When CdIn4As4S (R3m) (lattice fixed to that of CdIn4Sb4S) is calculated with DFT-r2SCAN, the nearest-neighbor distance averaged over all atoms is 2.748 Å and the mean distance d_avg of the 4 nearest atoms from the As site is 2.794 Å.

When TiGe2C3 (P63mc) (lattice fixed to that of TiSi2C3) is calculated with DFT-r2SCAN, the nearest-neighbor distance averaged over all atoms is 1.927 Å and the mean distance d_avg of the 4 nearest atoms from the Ge site is 1.925 Å.

We ran DFT-PBEsol on SnCdSeTe (Pm) (lattice fixed to that of SnZnSeTe) and found that its nearest-neighbor distance averaged over all atoms is 2.793 Å and its mean distance d_avg of the 3 nearest atoms from the Cd site is 2.874 Å.

We ran DFT-r2SCAN on ordered Mg0.25Zn0.75S (P-4m2) (lattice fixed to that of MgCd3S4) and found that its nearest-neighbor distance averaged over all atoms is 2.510 Å and its mean distance d_avg of the 4 nearest atoms from the Zn site is 2.498 Å.

We ran DFT-r2SCAN on LaZr2Ir2 (I4/mmm) (lattice fixed to that of LaTa2Ir2) and found that its nearest-neighbor distance averaged over all atoms is 2.750 Å and its mean distance d_avg of the 4 nearest atoms from the Zr site is 2.634 Å.

When Zr2Al (I4/mcm) (lattice fixed to that of Zr2Si) is calculated with DFT-r2SCAN, the nearest-neighbor distance averaged over all atoms is 2.761 Å and the mean distance d_avg of the 10 nearest atoms from the Al site is 2.810 Å.

When SnTe (R3m) is calculated with DFT-PBEsol (remark: doubtful: the cell may not be fully relaxed), the nearest-neighbor distance averaged over all atoms is 3.119 Å and the shortest interatomic distance involving Sn is 3.119 Å.

We ran DFT-r2SCAN on HfSeH2 (Pmn21) (+2% uniaxial strain along [100], other dimensions held) and found that its nearest-neighbor distance averaged over all atoms is 2.140 Å, its shortest H–neighbor distance in the first coordination shell is 1.999 Å and its longest H bond length in the first coordination shell is 2.198 Å.